{"compound": "Sr3LaPt8", "space_group": "Cm, monoclinic", "method": "DFT-r2SCAN", "lattice parameter along the a axis [Å]": 9.586, "unit-cell edge length b [Å]": 5.535, "unit-cell edge length c [Å]": 9.563}
{"compound": "Hf2Zr3TiIn2", "space_group": "Fmmm, orthorhombic", "method": "DFT-r2SCAN", "mean interatomic distance between zirconium and its 12 nearest neighbouring atoms [Å]": 3.112}
{"compound": "RhPt4", "space_group": "R-3m", "system": "(10-11) surface, 4.8 Å film", "method": "SOGGA", "N(E) within ~0.2 eV of EF [states/eV per atom]": 1.740}
{"compound": "Fe4Pd3Ni", "space_group": "C2/m, monoclinic", "system": "(010) surface plane, 5.4 Å thin film", "method": "DFT-HSE06", "magnetization M [μB/atom]": 1.85}
{"compound": "B2 ScZn", "space_group": "Pm-3m, cubic", "system": "(110) surface plane, 7.0 Å thin film", "method": "DFT (LDA)", "vacuum work function [eV]": 4.12}
{"compound": "Sn2Pt2SSe7", "space_group": "P1", "system": "neutral Se-on-Pt antisite (next to 6 Se), 36-atom cell", "method": "r2SCAN+rVV10", "mean radial displacement of the defect's first coordination shell (positive outward) [Å]": 0.146, "maximum change in position of a host atom [Å]": 0.164}
{"compound": "In3Ga2ScN6", "space_group": "Pmm2, orthorhombic", "method": "MACE-MPA-0 (machine-learned potential)", "atomic volume [Å³ per atom]": 14.3}
{"compound": "TiPtS3Se", "space_group": "Cm, monoclinic", "system": "neutral missing sulfur atom (site 2 of 3), 36-atom cell, μi = μi(pure element)", "method": "PET-OMat-S (machine-learned potential)", "remark": "doubtful: it includes the strain energy of another functional's geometry", "formation energy [eV]": 1.42}
{"compound": "PtAl4Si", "space_group": "R-3m", "system": "(10-10) surface, 4.9 Å film", "method": "DFT-PBEsol", "vacuum work function [eV]": 4.37}
{"compound": "CeU3B3C5", "space_group": "Pmm2, orthorhombic", "method": "SevenNet-0 (machine-learned potential)", "atomic volume [Å³ per atom]": 12.0}
{"compound": "TiMo2TaSi4", "space_group": "Pmm2", "method": "DFT-r2SCAN", "lattice parameter along the a axis [Å]": 3.113, "unit-cell edge length b [Å]": 7.948, "unit-cell edge length c [Å]": 4.801}
{"compound": "CaGeO3 wollastonite", "space_group": "P-1", "system": "Si substituting for Ge (site 2 of 3), 1 in 6", "method": "DFT-HSE06", "calculated maximum bandgap in the neighbourhood of the Fermi energy [eV]": 5.474, "calculated energy gap between occupied and unoccupied states [eV]": 5.474}
{"compound": "WReS4", "space_group": "P-1, triclinic", "method": "rVV10", "remark": "without LO-TO splitting", "highest Γ-point phonon frequency [cm-1]": 425}
{"compound": "HfTiGe4", "space_group": "C2/m, monoclinic", "system": "tantalum replacing titanium, 1 in every 6 substituted", "method": "DFT-HSE06", "remark": "doubtful: it includes the strain energy of another functional's geometry", "ΔE_sub [eV]": 0.04}
{"compound": "Sn4BiTe5", "space_group": "I4/m, tetragonal", "method": "PET-MAD-S 1.6 (machine-learned potential)", "bulk modulus K [GPa]": 39}
{"compound": "Cs2AuCdO", "space_group": "P-1, triclinic", "system": "neutral gold on the cadmium site, 30-site supercell", "method": "HSEsol", "N(E) within ~0.4 eV of EF [states/eV per atom]": 0.115}